Compound; Case; Method; Remark; Result
junction between Bi0.5Y0.5ScO3 and Pb0.5Ca0.5HfO3 (substrate: Bi0.5Y0.5ScO3(001)); -; a dielectric-dependent hybrid + spin-orbit coupling; this method failed a lab check: barrier for electrons; conduction band offset Ec(Ca0.5Pb0.5HfO3) − Ec(Y0.5Bi0.5ScO3) 0.253 eV
P in place of Si at the interface of NiSi(001) on Si(001); 1.12×10¹⁴ per cm²; HSE06; "the contact is strongly strained; the reference site may not be converged; an idealized interface; the same calculation in r2SCAN failed its lab check"; "dopant segregation energy (interface minus Si bulk) -0.98 eV; segregation energy E_seg from the NiSi interior -0.96 eV; partition energy in NiSi relative to Si -0.01 eV"
crystalline MoZrN2/a-Al2O3 stack, with 4.5 O/nm² at the interface; -; r2SCAN; a learned potential made the glass; vacuum work function of the separated metal slab 5.134 eV
BeO (10-10) with a BaCl2 (001) overlayer; -; r2SCAN+rVV10 with HSE06 band edges; -; "valence band offset Ev(BaCl2) − Ev(BeO) 0.50 eV; conduction band offset Ec(BaCl2) − Ec(BeO) -2.84 eV"
S in place of Si at the interface of NiSi2(111) on Si(111), type A; 1.95×10¹⁴ per cm²; r2SCAN; "a lone dopant may differ; an idealized interface; this method failed its lab check"; energy for Si-site substitution in the NiSi2 interior with respect to the main interfacial site 1.12 eV
monolayer ZrS3 on Ni(111); -; r2SCAN+rVV10; the sheet didn't stay whole; "unrelaxed work of separation W_sep 2.372 J/m²; height of the monolayer above the substrate surface 1.857 Å; work function Φ of the contact 5.029 eV; vacuum level (VL) shift due to the added sheet -0.138 eV"
amorphous GaScO3 on GaN; -; dielectric-dependent PBE0; a learned potential made the glass; computed energy gap of the insulator 5.432 eV
film of NbPtSi on Si (111); -; r2SCAN; -; areal energy density of the interface 0.86 J/m²